Simulation summary

According to HSE06 on r2SCAN geometries, an O atom (bonded to 3 Ga; 2.78 Å from the defect) at interstitial H (charge -1; as H on metal; nearest metals Ga at 1.6 Å, Ga at 2.7 Å, Zn at 2.8 Å, Zn at 3.0 Å and Ga at 3.0 Å) in amorphous Ga-Zn oxide (Ga:Zn = 2:1) (remark: such values missed their lab check; a learned potential made the glass; usually not the lowest form at this charge; includes a lasting rearrangement of the glass) has a ¹⁷O quadrupole coupling constant (C_Q) of 4.32 MHz.

According to r2SCAN, an O atom (bonded to 3 Ga at 1.80 to 1.90 Å) in amorphous Ga2O3 (defect-free, quenched sample 5) (remark: such values missed their lab check; a learned potential made the glass) has a ¹⁷O quadrupole coupling constant (C_Q) of 4.09 MHz and an electric-field-gradient (EFG) asymmetry η of 0.60.

According to HSE06 on r2SCAN geometries, an O atom (bonded to 4 Zn; 3.17 Å from the defect) at an O vacancy (charge +2; the missing O was bonded to 1 In and 3 Zn; nearest metals Zn at 2.3 Å, In at 2.4 Å, Zn at 2.8 Å, Zn at 2.9 Å and Zn at 3.0 Å) in amorphous InZnO_x (In/Zn = 1/2) (remark: such values missed their lab check; a learned potential made the glass) has a ¹⁷O quadrupole coupling constant (C_Q) of 5.11 MHz.

According to LAK on r2SCAN geometries, an O atom (bonded to 3 In and 1 Zn; 3.77 Å from the defect) at interstitial H (charge -1; as H on metal; nearest metals Zn at 1.6 Å, In at 1.9 Å, In at 3.0 Å, In at 3.4 Å and In at 3.5 Å) in amorphous In-Ga-Zn-O (In:Ga:Zn = 3:1:1) (remark: such values missed their lab check; a learned potential made the glass; usually not the lowest form at this charge; the sign means little, as η is near 1) has a ¹⁷O quadrupole coupling constant (C_Q) of 0.74 MHz.

According to HSE06 on r2SCAN geometries, an O atom (bonded to 1 Ga and 2 Zn; 3.90 Å from the defect) at interstitial H (charge +1; as a hydroxyl; nearest metals Ga at 2.4 Å, Ga at 2.4 Å, Zn at 2.5 Å, Zn at 2.6 Å and Zn at 2.9 Å) in amorphous GaZnO_x (Ga/Zn = 1/1) (remark: such values missed their lab check; a learned potential made the glass; the sign means little, as η is near 1) has a ¹⁷O quadrupole coupling constant (C_Q) of 4.75 MHz.

At the r2SCAN level, an O atom (bonded to 1 In and 3 Ga; 3.63 Å from the defect) at interstitial H (charge +1; as a hydroxyl; nearest metals In at 2.3 Å, In at 2.6 Å, In at 2.7 Å, In at 2.7 Å and Ga at 3.0 Å) in amorphous InGaO_x (In/Ga = 2/1) (remark: such values missed their lab check; a learned potential made the glass) shows a ¹⁷O quadrupole coupling constant (C_Q) of 2.55 MHz and an electric-field-gradient (EFG) asymmetry η of 0.46.

According to r2SCAN, an O atom (bonded to 2 Ga and 1 Zn at 1.82 to 1.94 Å) in amorphous In-Ga-Zn oxide (In:Ga:Zn = 1:3:6) (defect-free, quenched sample 8) (remark: such values missed their lab check; a learned potential made the glass) has a ¹⁷O quadrupole coupling constant (C_Q) of 4.26 MHz and an electric-field-gradient (EFG) asymmetry η of 0.37.

According to r2SCAN, an O atom (bonded to 3 Ga; 2.84 Å from the defect) at an O vacancy holding one H (charge +1; as H on metal; the missing O was bonded to 1 In and 2 Ga; nearest metals Ga at 1.9 Å, Ga at 2.1 Å, In at 2.2 Å, Ga at 3.6 Å and Ga at 3.6 Å) in amorphous In-Ga oxide (In:Ga = 1:5) (remark: such values missed their lab check; a learned potential made the glass) has a ¹⁷O quadrupole coupling constant (C_Q) of 6.63 MHz and an electric-field-gradient (EFG) asymmetry η of 0.17.